Simulation summary

## orthorhombic Mg3ZnO4 (space group #65), (001) biaxial strain, ε = +2.4%
rigid-ion Morse (force field) results
E_strain: 11.28 meV atom⁻¹
avg. in-plane stress (+ = tension): 7.739 GPa

## Ga5P4As (space group Imm2)
hybrid DFT (HSE06) results
calculated band gap: 2.16 eV
measured: GaP0.8As0.2 (alloy, F-43m): band gap = 2.06 eV (polycrystal, indirect, photovoltaic and luminescence)